Calculated properties

Antimony on the tellurium site (site 1 of 3) in Cd$_{4}$Hg$_{4}$S$_{5}$Te$_{3}$ (Pm) (sublattice concentration 1/6) was studied in r²SCAN (remark: doubtful: the moment doesn't fit the electron count, so bands are partly filled on this k-mesh), where its total magnetization of the cell equals 0.667 Bohr magnetons and its largest local magnetic moment (spin contribution) equals 0.170 Bohr magnetons.
Within N12, Ge substituting for In in wolframite InTaO4 (P2/c) (1 in 4) (remark: doubtful) is found to have a total magnetization of the cell of 0.354 Bohr magnetons and a largest local magnetic moment (spin contribution) of 0.097 Bohr magnetons.
A neutral aluminum-on-phosphorus antisite defect (site 3 of 7) in In$_{5}$GaAlP$_{7}$ (R3m) (42 atoms per supercell) was studied in GGA-PBEsol (remark: doubtful), where its total magnetization of the cell equals 0.239 Bohr magnetons and its largest local magnetic moment (spin contribution) equals 0.031 Bohr magnetons.
Within optB86b-vdW, a neutral bromine vacancy (site 1 of 2) in Cs$_{2}$NbSBr$_{5}$ (I4mm) (36 atoms per supercell) (remark: doubtful: the moment doesn't fit the electron count, so bands are partly filled on this k-mesh) is found to have a total magnetization of the cell of 0.777 Bohr magnetons and a largest local magnetic moment (spin contribution) of 0.479 Bohr magnetons.
Iron on the aluminum site (site 2 of 2) in ordered In$_{0.75}$Al$_{0.25}$As (Cm) (sublattice concentration 1/6) was studied in BEEF-vdW, where its total magnetization of the cell equals 5.002 Bohr magnetons and its largest local magnetic moment (spin contribution) equals 3.441 Bohr magnetons.
Strontium on the rubidium site in Rb$_{2}$CoS$_{2}$ (Ibam) (sublattice concentration 1/12) was studied in r2SCAN+rVV10 (remark: not the ground state), where its total magnetization of the cell equals 17 Bohr magnetons and its largest local magnetic moment (spin contribution) equals 2.418 Bohr magnetons.
Within GGA-PBEsol, the neutral oxygen interstitial in cubic cesium manganese trichloride (30 atoms per supercell) is found to have a total magnetization of the cell of 0.000 Bohr magnetons and a largest local magnetic moment (spin contribution) of 4.312 Bohr magnetons.
Within HISS, a neutral tungsten-on-vanadium antisite defect in V$_{6}$WO$_{12}$ (R-3) (38 atoms per supercell) is found to have a total magnetization of the cell of 23 Bohr magnetons and a largest local magnetic moment (spin contribution) of 1.683 Bohr magnetons.
Bi substituting for Sn in Cu2ZnSnS4 (I-4) (1 in 5) was studied in mBEEF, where its total magnetization of the cell equals 0.937 Bohr magnetons and its largest local magnetic moment (spin contribution) equals 0.077 Bohr magnetons.
Ba substituting for Sr in LiSr3IrO6 (R-3c) (1 in 12) was studied in HSE, where its total magnetization of the cell equals 8 Bohr magnetons and its largest local magnetic moment (spin contribution) equals 1.023 Bohr magnetons.
Ni substituting for Co in MgZrIrCo (F-43m) (1 in 8) was studied in HSEsol (remark: doubtful), where its total magnetization of the cell equals 1.784 Bohr magnetons.
Beryllium on the silicon site in B20 cobalt monosilicide (6.25% Be doping) was studied in r²SCAN, where its total magnetization of the cell equals 2.045 Bohr magnetons and its largest local magnetic moment (spin contribution) equals 0.757 Bohr magnetons.
A neutral Br vacancy (next to 3 V) in V2MnBr6 (C2/m) (27-atom cell) was studied in DFT-LDA (remark: not the ground state; doubtful: the moment doesn't fit the electron count, so bands are partly filled on this k-mesh), where its total magnetization of the cell equals 33.83 Bohr magnetons and its largest local magnetic moment (spin contribution) equals 4.595 Bohr magnetons.
Within r²SCAN, tantalum on the molybdenum site (site 1 of 2) in lithium aluminum molybdate (P-1) (sublattice concentration 1/8) is found to have a total magnetization of the cell of 1 Bohr magnetons and a largest local magnetic moment (spin contribution) of 0.722 Bohr magnetons.
Within GGA-PBEsol, silver on the germanium site in GeHfO$_{3}$ (R3m) (sublattice concentration 1/7) is found to have a total magnetization of the cell of 0.996 Bohr magnetons and a largest local magnetic moment (spin contribution) of 0.041 Bohr magnetons.
A neutral K vacancy in RbKAgP (P21/m) (32-atom cell) was studied in r2SCAN+D4, where its total magnetization of the cell equals 1 Bohr magnetons and its largest local magnetic moment (spin contribution) equals 0.110 Bohr magnetons.